Task: estimate the PET-OMAD-S+D3(BJ) (machine-learned potential) result for As2S3Sb2Se3 [R3m, no. 160].
Answer: enthalpy of formation -0.22 eV/atom

Q: What does rVV10 give for GeSc2Te4 [R-3m, no. 166] (+1.5% biaxial strain in the (0001) plane, other dimensions held)?
A: The computed E_g is 0.82 eV.

Task: estimate the GAM result for Ag2Cl3Na [Immm, no. 71].
Answer: electron effective mass m* 0.38 m_e

Q: What does r2SCAN give for O2W [Fm-3m, no. 225] (+1% biaxial strain in the (001) plane)?
A: The product of resistivity and electron mean free path in the ab plane is 6.878 10⁻¹⁶ Ω m², the ρλ figure of merit for c-axis transport is 5.286 10⁻¹⁶ Ω m², the energy relative to the unstrained structure is 0.395 meV atom⁻¹ and the ⟨σ_∥⟩ (tension positive) is 1.586 GPa.